[r²SCAN] Ti₂CSi (space group Pmc2₁, orthorhombic), (010) surface plane, 14.1 Å thick film: surface energy = 2.27 J/m2
[PBEsol] titanium arsenide (space group P6₃/mmc, hexagonal), (112̄0) surface plane, 9.0 Å thick film: surface energy = 1.64 J/m2